Simulation summary

[DFT (PBEsol)] high tridymite (SiO2), sheared by +2.4% between the [1-100] and [0001] axes (remark: doubtful): hole eff. mass (directional harmonic avg.) = 1.459 m0
[TASK] cubic NbCrBa2O6 in Fm-3m, +1.6% [111] uniaxial strain (remark: not the ground state; doubtful): hole eff. mass (directional harmonic avg.) = 2.937 m0
[DFT (PBEsol)] rhombohedral SnBaK2I6 in R3, at p = 2 GPa (remark: doubtful): hole eff. mass (directional harmonic avg.) = 1.662 m0
[DFT (PBEsol)] monoclinic Sn2Ba4SO7 in C2/m (remark: doubtful): hole eff. mass (directional harmonic avg.) = 0.956 m0
[r2SCAN meta-GGA] monoclinic AlIn4P2Sb3 in C2, sheared by +5.4% between the [001] and [010] axes: hole eff. mass (directional harmonic avg.) = 0.142 m0, elastic strain energy = 10.14 meV atom⁻¹, shear stress τ = 2.020 GPa
[DFT-LDA] trigonal Mo2S2SeTe in P3m1, (0001) biaxial strain, ε = -3%: hole eff. mass (directional harmonic avg.) = 1.622 m0, elastic strain energy = 28.89 meV atom⁻¹, half-trace of the in-plane stress tensor (compression negative) = -8.412 GPa
[vdW-DF-cx] C8H2I4O4 in C2/m: hole eff. mass (directional harmonic avg.) = 1.448 m0
[r2SCAN meta-GGA] rhombohedral TiCaCl6 in R-3: hole eff. mass (directional harmonic avg.) = 1.403 m0, polycrystalline shear modulus in the Voigt-Reuss-Hill approximation = 13.92 GPa, VRH-averaged elastic modulus E = 34.23 GPa, single-crystal elastic constant C11 = 37.28 GPa, single-crystal elastic constant C12 = 6.34 GPa
[r2SCAN+D3(BJ)] monoclinic CH7N7O4 in Pc, (001) biaxial strain, ε = -0.75% (remark: doubtful): hole eff. mass (directional harmonic avg.) = 4.451 m0
[DFT (PBEsol)] orthorhombic SrB2O4 in Cccm, in the unit cell of CaB2O4: hole eff. mass (directional harmonic avg.) = 1.367 m0, median optical transition energy = 13.62 eV
[r2SCAN meta-GGA] monoclinic Bi4MgSrO8 in Cm (remark: doubtful): hole eff. mass (directional harmonic avg.) = 1.589 m0
[HSE06 hybrid DFT] tetragonal BiGaIr2Nb2 in I-42d, in the unit cell of Nb2Co2GaBi (remark: doubtful): hole eff. mass (directional harmonic avg.) = 0.417 m0
[r2SCAN meta-GGA] monoclinic HgCd5S3Te3 in Cm: hole eff. mass (directional harmonic avg.) = 0.244 m0
[DFT (PBEsol)] orthorhombic PdNiLi2Cs2Se4 in Pmm2 (remark: doubtful): hole eff. mass (directional harmonic avg.) = 1.651 m0
[r2SCAN meta-GGA] rhombohedral GaCdPSe in R3m: hole eff. mass (directional harmonic avg.) = 0.220 m0, polycrystalline shear modulus in the Voigt-Reuss-Hill approximation = 31.78 GPa, VRH-averaged elastic modulus E = 82.19 GPa, single-crystal elastic constant C11 = 108.6 GPa, single-crystal elastic constant C12 = 39.36 GPa
[r2SCAN meta-GGA] PbSb2O6 in P-31m, -3% biaxial strain in the (0001) plane: hole eff. mass (directional harmonic avg.) = 0.633 m0, elastic strain energy = 25.00 meV atom⁻¹, half-trace of the in-plane stress tensor (compression negative) = -9.062 GPa
[r2SCAN+D3(BJ)] GaAlSe3 in Cmc21: hole eff. mass (directional harmonic avg.) = 0.617 m0
[optB88-vdW] triclinic ZnAs2F12 in P-1, at p = 1.5 GPa (remark: doubtful): hole eff. mass (directional harmonic avg.) = 4.849 m0
[GLLB-SC] Bi4P2Se3 in P-3m1: hole eff. mass (directional harmonic avg.) = 0.367 m0
[TM] cubic AgLuKFrCl6 in F-43m: hole eff. mass (directional harmonic avg.) = 0.889 m0, median optical transition energy = 8.882 eV
[r2SCAN meta-GGA] rhombohedral Al2Zn3O6 in R3m: hole eff. mass (directional harmonic avg.) = 1.383 m0, polycrystalline shear modulus in the Voigt-Reuss-Hill approximation = 57.75 GPa, VRH-averaged elastic modulus E = 156.9 GPa, single-crystal elastic constant C11 = 261.6 GPa, single-crystal elastic constant C12 = 162.8 GPa
[mBJ] rhombohedral HfZnSe3 in R-3, at p = 6 GPa: hole eff. mass (directional harmonic avg.) = 0.465 m0
[HSE06 hybrid DFT] tetragonal RhLi4O4 in I4/m (remark: doubtful): hole eff. mass (directional harmonic avg.) = 1.428 m0
[rVV10] monoclinic C2H9N11O8 in C2/c (remark: doubtful: two programs disagree under rVV10): hole eff. mass (directional harmonic avg.) = 6.344 m0